Simulation summary

| compound | space group | theory | remark | mean Fermi velocity [10⁵ m/s] |
|---|---|---|---|---|
| CsCl-type LiAg | Pm3̄m | DFT-PBEsol | doubtful | 8.735 |
| TiTaRu₂ | Fm3̄m | LDA (VWN) | - | 3.368 |